Calculated properties

Calculations on Sc₄AlGaN₆ (C2, #5) with PBE yield a static permittivity of 51.
Calculations on ScAlN2 (C2/m) with PBEsol (remark: doubtful) yield a static permittivity of 44.
Calculations on Li3BiS3 (R3c) (on the lattice of Li3BiSe3) with PBEsol yield a static permittivity of 12.
With PBE, we obtain for Y₂STe₂ (P6̄m2, #187) a static permittivity of 16.
Calculations on wurtzite AlP (P63mc) (+1% uniaxial strain along [1-100]) with PBE yield a static permittivity of 11. In experiments on unstrained AlP (zincblende, F-43m), the static permittivity is 9.8.
Calculations on GaInO₃ (R3c, #161) (at the lattice parameters of ScInO₃) with PBEsol (remark: doubtful) yield a static permittivity of 22.
With PBEsol, we obtain for ordered In₀.₅Al₀.₅N (I4̄2d, #122) ((001) plane strained biaxially by +3.6%, remaining dimensions unchanged) (remark: doubtful) a static permittivity of 12.
Calculations on zinc-blende gallium nitride (F4̄3m, #216) with PBE yield a static permittivity of 11. Experimentally, it has a static permittivity of 9.4 (zincblende, 300 K).